DFT results

According to r2SCAN+rVV10, La₄SiBiN (No. 63) has a volume per atom of 28.9 Å^3/atom.
At the HSE06 hybrid DFT level, Li3GaN2 (Ia-3) shows a calculated Eg^dir of 3.76 eV and a calculated E_gap with SO coupling of 3.76 eV. When Li3GaN2 (Ia-3) is measured, the optical gap is 4.15 eV (Li3AlN2 type, 298 K, optical absorbance and photoacoustic) and the band gap is 4.15 eV (cubic).